First-principles data

r2SCAN+rVV10 run on vacancy-compensated Y-doped Pca2₁ HfO2, Y on 12.5% of cation sites and vacancies on 3.12% of O sites, ε = +2% (biaxial), (111) film, Hf28Y4O62 SQS supercell, uniform P reversal, oxygen moving across the cation planes via a Pbcm structure (remark: this method missed its lab check; real films switch at far lower fields) finished: intrinsic Ec from the steepest slope of the path (forward) = 23.9 MV/cm, intrinsic Ec from the steepest slope of the path (backward) = 30.8 MV/cm
r2SCAN+rVV10 run on polar orthorhombic (Pca21) Hf0.5Zr0.5O2 with Sr on 3.12% of the cation sites and compensating vacancies on 1.56% of the O sites, (111) film at -2% biaxial strain, one quasi-random Zr16Hf15SrO63 cell, uniform polarization reversal through the tetragonal structure (remark: this method missed its lab check; the tetragonal structure is distorted; real films switch at far lower fields) finished: intrinsic Ec from the steepest slope of the path (forward) = 11.9 MV/cm, intrinsic Ec from the steepest slope of the path (backward) = 6.9 MV/cm
DFT (r2SCAN) run on wurtzite GaN with 25% Mg and 8.33% W on the cation sublattice, zero external stress, single Ga32Mg12W4N48 SQS cell, concerted ferroelectric switching via layered hexagonal geometry (remark: the same calculation in r2SCAN+rVV10 missed its lab check; real films switch at far lower fields) finished: intrinsic Ec from the steepest slope of the path (forward) = 29.3 MV/cm, intrinsic Ec from the steepest slope of the path (backward) = 26.6 MV/cm
DFT-PBEsol run on Lu-substituted wurtzite GaN (33.3% cation-site substitution), (0001)-oriented film at +2% epitaxial strain, biaxial, one Ga32Lu16N48 special quasirandom structure, uniform switching through the hexagonal layered (h-BN-type) phase (remark: the same calculation in r2SCAN+rVV10 missed its lab check; real films switch at far lower fields) finished: intrinsic Ec from the steepest slope of the path (forward) = 20.4 MV/cm, intrinsic Ec from the steepest slope of the path (backward) = 20.5 MV/cm
DFT (r2SCAN) run on wurtzite ZnO with 25% Li and 25% Al on the cation sublattice, zero external stress, single Zn24Li12Al12O48 SQS cell, concerted ferroelectric switching via layered hexagonal geometry (remark: the same calculation in r2SCAN+rVV10 missed its lab check; real films switch at far lower fields) finished: intrinsic Ec from the steepest slope of the path (forward) = 17.1 MV/cm, intrinsic Ec from the steepest slope of the path (backward) = 18.3 MV/cm
DFT (r2SCAN) run on wurtzite AlN with Mg on 8.33% of the cation sites and Sn on 8.33% of the cation sites, stress-free, one quasi-random Al40Mg4Sn4N48 cell, uniform polarization reversal through the layered hexagonal structure (remark: the same calculation in r2SCAN+rVV10 missed its lab check; real films switch at far lower fields) finished: intrinsic Ec from the steepest slope of the path (forward) = 28.7 MV/cm, intrinsic Ec from the steepest slope of the path (backward) = 27.9 MV/cm
DFT-PBEsol run on polar orthorhombic (Pca21) HfO2 with uncompensated vacancies on 3.12% of the O sites, (111) film at +2% biaxial strain, Hf32O62 cell, uniform polarization reversal with oxygen crossing the cation planes, through Pbcm (remark: the same calculation in r2SCAN+rVV10 missed its lab check; real films switch at far lower fields) finished: intrinsic Ec from the steepest slope of the path (forward) = 17.3 MV/cm, intrinsic Ec from the steepest slope of the path (backward) = 17.3 MV/cm
DFT-PBEsol run on vacancy-compensated Sc-doped Pca2₁ HfO2, Sc on 12.5% of cation sites and vacancies on 3.12% of O sites, ε = 0% (biaxial), (001) film, Hf28Sc4O62 SQS supercell, uniform P reversal, oxygen moving across the cation planes via a Pbcm structure (remark: the same calculation in r2SCAN+rVV10 missed its lab check; real films switch at far lower fields) finished: intrinsic Ec from the steepest slope of the path (forward) = 16.4 MV/cm, intrinsic Ec from the steepest slope of the path (backward) = 16.5 MV/cm